compound  space group  method  lowest optical phonon at the zone centre (negative if imaginary) [cm⁻¹]
Cd$_{6}$HgTe$_{7}$  R3m, no. 160  MACE-MPA-0 (machine-learned potential)  14.77